H adatom on Ir(111) already carrying 5.0 CH$_3$C species/nm², periodic surface cell of 1.61 square nanometres; rev-vdW-DF2; smallest bond length between H of the adsorbate and Ir of the surface: 1.60 Å